| compound | space group | system | method | calculated band gap [eV] | measured |
|---|---|---|---|---|---|
| rock-salt lithium bromide | - | at 5 GPa | HSE06 hybrid DFT | 6.83 | LiBr (rock salt, Fm-3m) at ambient pressure: band gap = 7.6 eV (mostly low-temperature values) |
| orthorhombic ZrRu2Nb2N5 | Imm2 | at 5 GPa | DFT (PBEsol) | 0.00 | - |
| MoB2 | P63/mmc | +1.5% biaxial strain in the (11-20) plane | DFT (PBE) | 0.00 | unstrained MoB2 (hexagonal, P6/mmm): band gap = 0 eV (metallic, no gap) |
| Na3AgO3 | P42/mnm | on the lattice of Na3CuO3 | DFT (PBE) | 1.54 | - |
| cubic SiC (silicon carbide) | F-43m | on the lattice of GeC | HSE06@PBE | 2.34 | unstrained SiC (3C, F-43m): band gap = 2.39 eV |
| orthorhombic Pb2SnTiS6 | Amm2 | - | LAK | 1.49 | - |
| tetragonal SnMgO2 | P4mm | - | PBE+D3 | 1.48 | - |
| tetragonal PbSrZrSnO6 | P4/mmm | - | HSE06@PBE | 3.63 | - |
| MgZnO2 | P3m1 | - | GW (G₀W₀@PBE) | 3.09 | Mg0.5Zn0.5O (alloy): band gap = 4.5 eV (film) |
| monoclinic HfZr2Ti3N6 | Cm | +3% biaxial strain in the (001) plane | WC | 0.00 | - |
| WMoCu3Al3 | Pmm2 | +1.6% uniaxial strain along [100], other dimensions held | DFT (PBE) | 0.00 | - |
| tetragonal GeZnO2 | P4mm | - | PBE0 | 3.23 | - |
| AsSbSeTe2 | - | two-dimensional structure | rSCAN | 0.44 | - |
| B1 cesium chloride | - | at 1.5 GPa | r2SCAN meta-GGA | 5.66 | CsCl (CsCl type, Pm-3m) at ambient pressure: band gap = 8.3 eV (mostly low-temperature values) |
| InP (indium phosphide) | - | - | HSE06@PBE | 1.08 | band gap = 1.35 eV (sphalerite, at Γ) |
| tetragonal PbCaHf2O6 | I-42m | - | r2SCAN meta-GGA | 3.92 | - |